wurtzite AlN (P63mc), interstitial C, net spin 1 μB at charge -1 and 0 μB at charge -2, in a metastable form at charge -2 by HSE (remark: such values missed their lab check) -> Franck–Condon relaxation energy in charge state -1 after a vertical transition from charge state -2 0.99 eV, S_HR in charge state -1, from the geometry of charge state -2 27, effective vibrational quantum ħΩ at charge -1 along the generalized coordinate Q between charge states -1 and -2 31 meV, Franck–Condon relaxation energy in charge state -2 after a vertical transition from charge state -1 1.07 eV, S_HR in charge state -2, from the geometry of charge state -1 17, effective vibrational quantum ħΩ at charge -2 along the generalized coordinate Q between charge states -1 and -2 57 meV
monoclinic HfO2 (P21/c), Mg on Hf's site next to a vacancy of O, charge +1, spin 1/2, on the O site with 3 Hf at a mean 2.08 Å, about C1 symmetry, nucleus: Mg with 6 O at 2.07 to 2.18 Å, part of the defect, 2.18 Å from the atom with the most spin by HSE (remark: this charge is never the stable one; the isotropic part lacks core polarization) -> ²⁵Mg A-tensor eigenvalue closest to zero 1.80 MHz, intermediate-magnitude principal value of the ²⁵Mg hyperfine tensor 2.77 MHz, largest-magnitude ²⁵Mg A-tensor eigenvalue 2.83 MHz
reaction star-C4* → CCC* + C* on Al-terminated γ-TiAl(110), star-C4: three bare carbon atoms around a fourth by rev-vdW-DF2 -> TS bond distance of the cleaving C–C bond 2.25 angstrom, abs(ν_imag) at the TS, rigid slab 356 1/cm, net Bader charge of the adsorbate at the transition state -5.29 e, zero-point energy correction to the forward activation energy -0.06 eV
Al3N4Y (No. 8), Zn-for-Al substitution, ordered alloy, Wyckoff position 2a, coordinated by 4 N at an average distance of 1.96 Å, chemical potentials referenced to the elemental phases by rev-vdW-DF2 with HSE06 band edges (remark: not checked against measurements) -> midgap formation energy 2.79 eV, favored charge state for the Fermi level at the gap center -1 e
gas-phase reaction Al(CH3)3 + cyclo[OSiH2OSiH2OSiH2] → Al(OSiH2OSiH2OSiH2CH3)(CH3)2, second reactant: a molecular model of a siloxane ring of three Si; surface modeled: silica by PBE0-D3(BJ)//ωB97X-D3(BJ) (remark: not checked against measurements; the new group bends back onto the metal, which a surface may not allow) -> enthalpy of reaction at 298 K -124.8 kJ/mol
copper (Cu) (No. 225), adsorbed H* on the (111) facet, unreconstructed vicinal (557), A-type steps, 12.4 Å terraces, one H per 7.6 Å of step, H in an hcp site at the step, bound to 2 edge and 1 terrace Cu atoms by r²SCAN+rVV10 on rescaled PBEsol geometries (remark: not checked against measurements) -> relative energy ΔE with respect to the most favorable terrace site -0.08 eV
IGZO (InGaZnO4) (No. 10), Zn antisite on the In site, cation-ordered structure, In site coordinated by 6 O, average distance 2.19 Å, total magnetic moment 1 μB for q = 0 and 0 μB for q = -1, metastable configuration for q = -1 by DD-r²SCAN (remark: the carrier changes its orbital on the way; from an extrapolated curve; such barriers missed their lab check, and real ones can be far lower) -> classical barrier to hole trapping by the defect in charge state -1, from configuration-coordinate curves 0.03 eV
reaction Ru(PhEt)(chd)* + O* → Ru(cyclo[C(CHCH3)CHCHCHCHCH])(chd)* + OH* on Ru(10-11), PhEt: ethylbenzene, chd: 1,3-cyclohexadiene by RPBE//rev-vdW-DF2 (remark: this method puts whole depositions too far uphill) -> energy change of the surface reaction, each species adsorbed on its own -1.43 eV